With hybrid DFT (HSE06), we obtain for orthorhombic C₁₀H₁₈AuClCuN₄O₄ in C222₁ a largest sphere-integrated Cu moment magnitude of 0.71 μB.
With hybrid DFT (HSE06), we obtain for trigonal V₂CrRb₃O₈ in P3̄m1 a largest sphere-integrated Cr moment magnitude of 2.44 μB.
Calculations on tetragonal FeNiMg₃₀O₃₂ in P4/mmm with hybrid DFT (HSE06) yield a largest sphere-integrated Fe moment magnitude of 3.43 μB and a largest sphere-integrated Ni moment magnitude of 1.69 μB.
Calculations on langbeinite-type K₂Mn₂S₃O₁₂ with hybrid DFT (HSE06) yield a largest sphere-integrated Mn moment magnitude of 4.32 μB.